Simulation summary

NaCuSe (space group P4/nmm, #129), [110] axis strained uniaxially by +1.2%
functional: DFT (PBEsol)
remark: without LO-TO splitting
top optical phonon: 197 cm-1

Cu₂NiSb (space group Fm3̄m, #225)
functional: SevenNet-l3i5 (machine-learned potential)
energy of formation: 0.13 eV/atom

Bi₂Te₃ (space group R3̄m, #166), -1.6% (0001) biaxial strain
functional: PBE+D3(BJ)
lowest optical phonon at the zone centre (negative if imaginary): 42.15 cm⁻¹

In₄P₂AsSb (space group C2, #5)
functional: DFT (PBE)
energy of formation: -0.18 eV/atom